Simulation summary

transition-state theory on RPBE//r2SCAN+rVV10 run on clean silicon-terminated germanium (001) surface, 2×1, reaction SiH2Cl2(g) → SiHCl2* + H* (dissociative adsorption) at the two atoms of one dimer (bare Si and bare Si), 2.56 nm² slab cell (remark: r2SCAN+rVV10 missed its lab check on barriers) finished: log10 of the rate of crossing the barrier in s⁻¹ (from the gas at 1 Torr, per free site, 300 °C) = -2.5, log10 of the rate of crossing the barrier in s⁻¹ (from the gas at 1 Torr, per free site, 400 °C) = -2.0, log10 of the rate of crossing the barrier in s⁻¹ (from the gas at 1 Torr, per free site, 500 °C) = -1.5
transition-state theory on r2SCAN+rVV10 run on clean Si(001)-(2×1) surface, ε_xx = ε_yy = +3.0%, reaction Si2H6(g) → Si2H5* + H* (dissociative adsorption) at the two atoms of one dimer (bare Si and bare Si), 2.51 nm² slab cell (remark: this method missed its lab check on barriers) finished: log10 of the rate of crossing the barrier in s⁻¹ (from the gas at 1 Torr, per free site, 400 °C) = 4.6, log10 of the rate of crossing the barrier in s⁻¹ (from the gas at 1 Torr, per free site, 600 °C) = 3.9, log10 of the rate of crossing the barrier in s⁻¹ (from the gas at 1 Torr, per free site, 800 °C) = 3.5, log10 of the rate of crossing the barrier in s⁻¹ (from the gas at 1 Torr, per free site, 1000 °C) = 3.3, log10 of the rate constant of crossing the barrier in s⁻¹ (from the adsorbed state, 400 °C) = 11.0, log10 of the rate constant of crossing the barrier in s⁻¹ (from the adsorbed state, 600 °C) = 11.2